{"formula": "MoPt", "sg": "Pmma", "case": "-1.5% biaxial strain in the (001) plane", "xc": "GGA-PBEsol", "D(E) averaged from about 0.2 eV below to about 0.2 eV above EF [states/eV per atom]": 0.680, "Fermi velocity averaged over the Fermi surface [10⁵ m/s]": 3.948, "strain energy [meV/atom]": 13.28, "direction-averaged in-plane stress σip (positive for tension) [GPa]": -9.968}